DFT results

Al2Cu2ScCa (#164)
functional: SevenNet-0 (machine-learned potential)
lowest q = 0 optical phonon frequency ν_opt (minus sign if imaginary): 97.99 cm^-1

SnTiTe6 (#6)
functional: rev-vdW-DF2
E_form: -0.22 eV per atom